[r2SCAN+rVV10] w-Zn0.67Mg0.33O(0001) capacitor (Ta(110) electrodes, shorted, V = 0), 8 cation planes thick, ordered alloy with zigzag chains of the rarer cation, bcc Ta strained to fit the film, single domain, planes counted from the interface that the polarization points away from (remark: not checked against measurements; an interface reacted): out-of-plane polar cation-anion offset in cation plane 1 = 1.24 Å, out-of-plane polar cation-anion offset in cation plane 2 = 0.62 Å, out-of-plane polar cation-anion offset in cation plane 3 = 0.61 Å, out-of-plane polar cation-anion offset in cation plane 4 = 0.61 Å, out-of-plane polar cation-anion offset in cation plane 5 = 0.61 Å, out-of-plane polar cation-anion offset in cation plane 6 = 0.60 Å
[r2SCAN+rVV10] diamond(111) fully capped with H (one H per top C, 1.0 ML), etch step F2(g) → 2 F (near the surface, with no covalent bond to it), with none of the surface's bonds parted, where those two aren't free atoms, but lie 2.0 Å apart as the molecule's anion (the first reaction of F2 near the C-C back bond of (*C)3CH), 0.88 nm² slab model (remark: a state is metallic, and so sensitive to the k-mesh; the gas has taken charge in one state, which semilocal DFT tends to put too low; charges from the smooth valence density): total Bader charge of the atoms that came from the gas (with the products adsorbed) = -0.92 e